First-principles data

| compound | space group | functional | remark | enthalpy of mixing ΔH_mix from the Cm end members MgCd3SeTe3 and MgHg3SeTe3 [meV per atom] |
|---|---|---|---|---|
| Mg2Cd3Hg3Se2Te6 | P1, no. 1 | DFT (PBEsol) | doubtful: it relaxed to a cell whose proportions differ from the given one's by over 8% | 2.246 |